Simulation summary

Q: What does GGA-PBE give for a neutral Si-on-Sn antisite in SnSi3Ge4 (R3m) (32-atom cell)?
A: The mean outward relaxation of the nearest neighbours around the defect is -0.161 Å and the displacement d<sub>max</sub> of the most displaced host atom is 0.191 Å.